Calculated properties

Compound & Symmetry & System & Theory & Remark & net reaction energy per atom removed [eV] \\
\hline
ZnO (bulk) & P63mc & etch reaction ZnO(s) + 2 HCl(g) + NMe3(g) → ZnCl2(NMe3)(g) + H2O(g) & rev-vdW-DF2//r2SCAN+rVV10 & only r2SCAN+rVV10 has a lab check's verdict & -1.10 \\
HfF4(100) & - & reaction Hf* + 4 F* + 4 HI(g) → Hf vacancy + HfI4(g) + 4 HF(g) at a top Hf atom (originally bonded to 6 F), 1.52 nm² cell & HSE06-D3(BJ)//r2SCAN+rVV10 & r2SCAN+rVV10 missed its lab check on which materials etch & 4.05 \\
F-covered bixbyite Y$_{2}$O$_{3}$(111) with 3.1 F atoms per nm² & - & reaction Y* + 3 F* + CH4(g) → Y vacancy + YF2(CH3)(g) + HF(g) at a top Y atom (originally bonded to 3 O and 3 F), simulation cell with a 1.94 nm² cross-section parallel to the surface & rev-vdW-DF2//r2SCAN+rVV10 & r2SCAN+rVV10 missed its lab check on which materials etch & 10.54 \\
F-covered bixbyite In$_{2}$O$_{3}$(111) with 3.4 F atoms per nm² & - & reaction In* + 3 F* + SiCl4(g) → In vacancy + InF2Cl(g) + SiFCl3(g) at a top In atom (originally bonded to 3 O and 3 F), simulation cell with a 1.78 nm² cross-section parallel to the surface & HSE06-D3(BJ)//r2SCAN+rVV10 & r2SCAN+rVV10 missed its lab check on which materials etch & 5.01 \\
α-AlF3(01-12) with one added AlF3 unit & - & reaction Al* + 3 F* + 3 SiCl4(g) → AlCl3(g) + 3 SiFCl3(g) at the added Al atom (originally bonded to 5 F), 1.92 nm² cell & rev-vdW-DF2//r2SCAN+rVV10 & r2SCAN+rVV10 missed its lab check on which materials etch & 2.13 \\
(10-14) surface of CoCl$_{2}$ & - & reaction Co* + 2 Cl* + CH4(g) → Co vacancy + CoCl(CH3)(g) + HCl(g) at a top Co atom (originally bonded to 5 Cl), simulation cell with a 1.49 nm² cross-section parallel to the surface & ωB97M-V//r2SCAN+rVV10 & r2SCAN+rVV10 missed its lab check on which materials etch & 5.03 \\
bulk ZnF2 & P42/mnm & etch reaction ZnF2(s) + pyridine(g) → ZnF2(py)(g) (py = pyridine) & r2SCAN+rVV10 & - & 1.66 \\
amorphous Al$_{2}$O$_{3}$ with 7.2 F/nm² & - & reaction Al* + 3 F* + 2 SiCl4(g) → Al vacancy + AlFCl2(g) + 2 SiFCl3(g) at a top Al atom (originally bonded to 2 O and 2 F), simulation cell with a 1.11 nm² cross-section parallel to the surface & ωB97M-V//r2SCAN+rVV10 & r2SCAN+rVV10 missed its lab check on which materials etch; one patch of a glass that a learned potential made; the surface is metastable, as it has a lower form & 2.54 \\